Simulation summary

Q: What does HSE06 on r²SCAN geometries give for an O atom (bonded to 1 In and 2 Ga; 3.15 Å from the defect) at an O vacancy (charge +2; the missing O was bonded to 1 In and 2 Ga; nearest metals Ga at 2.1 Å, In at 2.3 Å, Ga at 3.1 Å, Ga at 3.5 Å and In at 3.6 Å) in amorphous In-Ga-O with In:Ga = 1:5 (remark: such values missed their lab check; a learned potential made the glass; the sign means little, as η is near 1)?
A: The C_Q (e²qQ/h) of ¹⁷O is 5.75 MHz.

Task: estimate the LAK on r²SCAN geometries result for an O atom (bonded to 3 In and 1 Ga at 1.87 to 2.60 Å) in amorphous In-Ga oxide (In:Ga = 1:1) (defect-free, quenched sample 8) (remark: such values missed their lab check; a learned potential made the glass).
Answer: C_Q (e²qQ/h) of ¹⁷O 3.31 MHz